First-principles data

one-shot HSE06 on r2SCAN+rVV10 orbitals and geometries gives a freestanding Hf0.5Zr0.5O2 membrane with (101) faces and 6 cation layers, derived from the tetragonal P42/nmc polymorph (indexed on a 3.6 × 3.6 × 5.2 Å cell, Hf and Zr in alternate planes, bare, 2 Nd for Hf and 1 O vacancy per 45 Å² cell, dopants in the second cation layer) (remark: the same calculation in r2SCAN+rVV10 missed its lab check; the doped film is only metastable; includes the doped film's leaving its phase with the dopants in the middle) a dopant segregation energy referenced to the mid-film site, negative when segregation is favored of -0.023 eV per Nd.
r2SCAN on r2SCAN+rVV10 geometries predicts that an M-phase (P21/c) ZrO2 (-111) film with 6 layers of metal ions and vacuum on both sides (Nd-doped in the top cation layer, 2 Nd on Zr sites and 1 oxygen vacancy per 44 Å², unpassivated) (remark: the same calculation in r2SCAN+rVV10 missed its lab check) has a dopant segregation energy referenced to the mid-film site, negative when segregation is favored of -1.194 eV per Nd.